r²SCAN predicts that La3SiZn in P-1, triclinic has a rigidity modulus of 12.4 GPa, a Young's modulus (Y) of 33.5 GPa, a Poisson's ratio of 0.35, a crystallographic density Dx of 5.76 g/cm³, a bulk modulus (K) of 33.9 GPa and a universal anisotropic index of 3.6.
r²SCAN gives ordered CuAlTe0.5S1.5 in C2, monoclinic a rigidity modulus of 34.5 GPa, a Young's modulus (Y) of 90.1 GPa, a Poisson's ratio of 0.30, a crystallographic density Dx of 4.13 g/cm³, a bulk modulus (K) of 76.6 GPa and a universal anisotropic index of 0.79.
r2SCAN+U gives Fe5O24P6W in P1, triclinic a rigidity modulus of 44.8 GPa, a Young's modulus (Y) of 121 GPa, a Poisson's ratio of 0.36, a crystallographic density Dx of 3.87 g/cm³, a bulk modulus (K) of 138 GPa and a universal anisotropic index of 0.84.
r2SCAN+U predicts that CaCoMg14O16 in Pmmm, orthorhombic has a rigidity modulus of 123 GPa, a Young's modulus (Y) of 294 GPa, a Poisson's ratio of 0.20, a crystallographic density Dx of 3.74 g/cm³, a bulk modulus (K) of 163 GPa and a universal anisotropic index of 0.12.
r2SCAN+U gives CrLi4O6Pa in C2, monoclinic a rigidity modulus of 45.0 GPa, a Young's modulus (Y) of 116 GPa, a Poisson's ratio of 0.30, a crystallographic density Dx of 5.49 g/cm³, a bulk modulus (K) of 90.7 GPa and a universal anisotropic index of 2.0.
r²SCAN predicts that CFeGaV in P-3m1, trigonal has a rigidity modulus of 115 GPa, a Young's modulus (Y) of 285 GPa, a Poisson's ratio of 0.24, a crystallographic density Dx of 6.97 g/cm³, a bulk modulus (K) of 183 GPa and a universal anisotropic index of 0.06.
r²SCAN predicts that Co2LaY in Pmc2_1, orthorhombic has a rigidity modulus of 20.3 GPa, a Young's modulus (Y) of 53.2 GPa, a Poisson's ratio of 0.31, a crystallographic density Dx of 6.22 g/cm³, a bulk modulus (K) of 40.1 GPa and a universal anisotropic index of 1.7.
r²SCAN predicts that Bi2Pd5 in C2/m, monoclinic has a rigidity modulus of 28.8 GPa, a Young's modulus (Y) of 80.2 GPa, a Poisson's ratio of 0.39, a crystallographic density Dx of 12.5 g/cm³, a bulk modulus (K) of 125 GPa and a universal anisotropic index of 0.22.
r²SCAN predicts that PtP2O6 in Pmna has a rigidity modulus of 21.6 GPa, a Young's modulus (Y) of 54.4 GPa, a Poisson's ratio of 0.26, a crystallographic density Dx of 4.79 g/cm³, a bulk modulus (K) of 29.7 GPa and a universal anisotropic index of 2.8.
r²SCAN gives AsPdRh in P-62m, hexagonal a rigidity modulus of 54.8 GPa, a Young's modulus (Y) of 150 GPa, a Poisson's ratio of 0.37, a crystallographic density Dx of 10.6 g/cm³, a bulk modulus (K) of 188 GPa and a universal anisotropic index of 0.50.
r²SCAN gives ScNi4Si in Cmmm a rigidity modulus of 86.3 GPa, a Young's modulus (Y) of 224 GPa, a Poisson's ratio of 0.30, a crystallographic density Dx of 6.82 g/cm³, a bulk modulus (K) of 183 GPa and a universal anisotropic index of 0.17.
r²SCAN predicts that FeMgRh2 in P4/mmm, tetragonal has a rigidity modulus of 84.3 GPa, a Young's modulus (Y) of 215 GPa, a Poisson's ratio of 0.28, a crystallographic density Dx of 8.45 g/cm³, a bulk modulus (K) of 161 GPa and a universal anisotropic index of 0.20.